Simulation summary

- sinoite (Si2N2O), N monovacancy paired with interstitial H, charge -1, spin 1/2, about C1 symmetry, nucleus: Si with 1 O at 1.68 Å, 2 N at 1.78 to 1.80 Å and 1 Si at 2.52 Å, 2.69 Å from the atom with the most spin: r2SCAN on HSE06 geometries (remark: this charge is never the stable one; the isotropic part lacks core polarization) isotropic part of the ²⁹Si hyperfine tensor -79.2 MHz, anisotropic ²⁹Si hyperfine constant b (A∥ = a + 2b) -17.8 MHz
- Σ9 (771)/(-5-57)[1-10] asymmetric tilt grain boundary in diamond-cubic Si: r2SCAN (remark: not checked against measurements; a lower structure may exist; may depend on the cell's size) work of separation per unit area 2.75 J/m2
- O at the coincidence interface of Rh(111) with cubic (3C) SiC(111) terminated by Si, one solute atom per 0.75 nm², with SiC strained 0.7% and 0.7% to fit a 4:3 surface-cell match at 30° rotation: RPBE (remark: the same calculation in r2SCAN missed its lab check; an idealized interface, with no sites tried inside the SiC; the conductor would break within itself first) ΔW_sep per solute atom (Rice-Wang), solute on the Rh fracture surface, negative for embrittlement -1.41 eV
- FeF2 + O⁻ channel of DEA to gaseous FeOF2: ωB97M-V//ωB97X-D3(BJ) (remark: not checked against measurements; unsure, as CCSD(T) disagrees; the double hybrid and the other functionals disagree) 0 K thermochemical threshold energy 0.38 eV
- amorphous HfO2 on amorphous Al2O3, O atom (bonded to 4 Hf at 2.06 to 2.37 Å; 4.2 Å into the amorphous HfO2 from the interface) in a stack: HSE06 (remark: one small model of the interface) ground-state intrinsic atomic orbital (IAO) charge on the oxygen atom -0.81 e
- Cl-terminated Ge(110), reaction GeH4(g) + Cl* → H* + GeH3Cl(g) (exchange with a surface group; the two bonds swap partners) at a surface Ge atom, in-plane supercell area 1.36 nm²: r2SCAN+rVV10 (remark: not checked against measurements; includes a rearrangement after desorption; includes the strain of a crowded layer) product desorption energy -1.18 eV
- α-Al2O3 [#167], Ta atom occupying an Al lattice site: r2SCAN with HSE06 band edges (remark: spin-orbit coupling matters here, and is left out; less sure for a partly filled d or f shell; the host's gap may be too narrow) (+1/+2) defect level above the top of the valence band 4.52 eV, (+1/+2) defect level below the bottom of the conduction band 3.59 eV, (0/+1) defect level above the top of the valence band 5.60 eV, (0/+1) defect level below the bottom of the conduction band 2.51 eV, (-1/0) defect level above the top of the valence band 6.85 eV, (-1/0) defect level below the bottom of the conduction band 1.26 eV
- gas-phase dissociative ionization e⁻ + ZnEt(OSiH3) → ZnEt + SiH3O⁺ (rearranged) + 2 e⁻: CCSD(T)//ωB97X-D3(BJ) (remark: not checked against measurements) 0 K thermochemical threshold energy 10.98 eV
- ethylenediamine-assisted reaction GeH2(SiH3)-SiH3 + H2O (aq, Ge-Si cleavage, SiGe cluster model), direct mechanism with no adduct intermediate, 3 additional explicit waters, etchant concentration 1 mol/L: r2SCAN-D4/SMD//B3LYP-D4 (remark: this method missed its lab check; the change with temperature is unreliable; rough, as its top isn't a saddle; ωB97M-V's barriers for Ge and SiGe are far above those from measured etch rates) log10 of the Eyring rate constant per bond (s⁻¹) at 80 °C and 1 M etchant -9.8
- elementary step CH3CH2CH2* + * → CH3CHCH2* + H* on tetragonal WSi2(112) with Si termination: optB88-vdW//rev-vdW-DF2 (remark: not checked against measurements) reaction energy relative to isolated adsorbed species, without coadsorbate interactions 0.22 eV
- ZrO2 (polar orthorhombic, Pca2_1) co-doped with Gd on 3.12% and Ga on 3.12% of cation sites, with charge-compensating vacancies on 1.56% of the O sublattice, at zero stress, single quasirandom Zr30GdGaO63 supercell without domain walls, tensor axes: 1 long axis, 3 along P (P = 0 in fluorite): r2SCAN (remark: not checked against measurements) stiffness tensor element c44 73 GPa, stiffness tensor element c55 66 GPa, stiffness tensor element c66 104 GPa
- beta-Si3N4 [P63/m], Pb on Si's site, net spin 0 μB at charge 0 and 1 μB at charge -1: DD-r2SCAN (remark: one charge is never the lowest (negative U); such barriers missed their lab check, and real ones can be far lower) classical electron trapping barrier from configuration-coordinate potential energy curves, defect charge 0 before capture 0.60 eV, Marcus electron-capture barrier, q = 0 0.46 eV